DFT results

r²SCAN+rVV10 run on MFM capacitor at V = 0 (film: Pca21 HfO2 (111), both electrodes: Ru (0001)), 6 cation planes thick, hcp Ru strained to fit the film, abrupt single-domain model, polarization counted from cubic fluorite, polarized from bottom to top, with one O vacancy just above cation plane 1 from the bottom (by its place in the cubic fluorite), on a site that is fourfold in the bulk, one per 45 Å², neutral cell, planes counted from the interface that the polarization points away from (remark: not checked against measurements) finished: Fermi-level-referenced band shift from the defect at cation plane 1 = 0.27 eV, Fermi-level-referenced band shift from the defect at cation plane 2 = -0.21 eV, Fermi-level-referenced band shift from the defect at cation plane 3 = -0.13 eV, Fermi-level-referenced band shift from the defect at cation plane 4 = -0.06 eV, Fermi-level-referenced band shift from the defect at cation plane 5 = -0.02 eV, Fermi-level-referenced band shift from the defect at cation plane 6 = 0.00 eV
RPBE run on a single Ni adatom on Ru(0001) (remark: the same calculation in r2SCAN+rVV10 missed its lab check on metal adatoms) finished: adsorption energy referenced to the isolated gas-phase atom (negative if bound) = -3.601 eV